| compound | symmetry | theory | remark | heat of formation [eV/atom] |
|---|---|---|---|---|
| orthorhombic CuGeO3 | - | revPBE | it relaxed far from the starting structure | -1.07 |
| ZrGeO4 | #88 | r2SCAN meta-GGA | - | -2.80 |